Calculations on a Ga atom (bonded to 4 O; 3.29 Å from the defect) at an O vacancy holding two H (charge +2; as one H on metal and a hydroxyl; the missing O was bonded to 2 In and 1 Ga; nearest metals Ga at 1.7 Å, In at 2.0 Å, In at 2.4 Å, Ga at 3.3 Å and Zn at 3.8 Å) in low-density amorphous structure of InGaZnO<sub>4</sub> at 4.75 grams per cubic centimetre with DFT-r2SCAN (remark: not checked against measurements; a learned potential made the glass; without the cell's charged background, about 0.2 eV higher per unit of positive charge; with the core hole its sign may differ) yield a Ga 1s BE shift (initial state only) vs. mean Ga BE of the defect-free film of 0.45 eV and an initial-state Ga 1s core-level binding energy shift relative to the same atom in the defect-free structure of -0.01 eV.